crystal	symmetry	system	theory	remark	result
ZrTeS4	-	substitutional Sb impurity at the Te site in a sheet, 1/6 substitution	HSE06	doubtful: it includes the strain energy of another functional's geometry	substitution energy -0.60 eV
RuInO4	P2/c	(010) surface, 11.4 Å film	HSE06	not the ground state; doubtful: two programs disagree under PBEsol	magnetic moment 0.50 μB/atom
La3Rh9P2	P-3m1	S substituting for P, 1 in 4	HISS	-	density of states within about 0.4 eV of the Fermi level 0.384 states/eV per atom
Co3In2O8	No. 12	neutral In self-interstitial, supercell of 26 atoms	PBEsol	doubtful: a label or description may not fit the structure that was computed	density of states within about 0.4 eV of the Fermi level 0.484 states/eV per atom; spin polarisation near the Fermi level -17.66 %; net spin moment of the cell 0.950 μB; largest spin moment on one atom 0.651 μB
yttrium indium oxide (YInO3)	No. 185	-	MS0	doubtful: it includes the strain energy of another functional's geometry	formation energy -2.79 eV/atom
TaWRu6	No. 123	neutral Ta vacancy, supercell of 32 atoms	r2SCAN+rVV10	-	density of states within about 0.4 eV of the Fermi level 1.093 states/eV per atom
ZnSeF	No. 5	(100) surface, film thickness 13.6 Å	HSEsol	-	electron affinity 4.05 eV
ilmenite-type CuVO3	No. 148	substitutional Ir impurity at the Cu site, 1/8 substitution	vdW-DF-cx	-	computed widest gap near the Fermi level 0.417 eV; computed gap between filled and empty levels 0.000 eV
InSiS3	P-31m	sheet, 3 layers	r2SCAN+D3(BJ)	-	ionization potential 6.44 eV
TiInAl2N4	No. 6	-	PBEsol+DMFT	-	largest lasting moment of a d shell in the paramagnet 0.294 μB; largest instantaneous moment of a d shell 1.381 μB; mass enhancement of the quasiparticles 1.272
HgZnSeTe	No. 31	-	WC	doubtful: it includes the strain energy of another functional's geometry	formation energy -0.35 eV/atom
Y2Sc3AlN6	No. 6	neutral Al-on-Y antisite defect (site 2 of 2), pure-element reservoirs, 24-atom supercell	PBEsol	-	formation energy 1.71 eV